DFT results

At the PBE+D3(BJ) level, Sn₂S₂SeTe (P3m1, #156) shows an energy of formation of -0.3 eV/atom.
According to PBEsol, HfVO₄ (Pmn2₁, #31) has an energy of formation of -3.0 eV/atom.
According to RPBE, RuIr2Si6 (I4/mmm) has an energy of formation of -0.4 eV/atom.
At the TPSS level, Ge₃As₄ (P6₃/m, #176) (remark: doubtful: it includes the strain energy of another functional's geometry) shows an energy of formation of 0.2 eV/atom.
According to PW91, InCuO (Cmme) has an energy of formation of -0.5 eV/atom.
At the LDA level, PtSiC (F4̄3m, #216) shows an energy of formation of 0.9 eV/atom.
According to LDA, HfZr₃S₄O₄ (Cmmm, #65) has an energy of formation of -2.8 eV/atom.
At the PBE level, Pb2SnSeTe2 (Cm) (remark: doubtful: it includes the strain energy of another functional's geometry) shows an energy of formation of -0.4 eV/atom.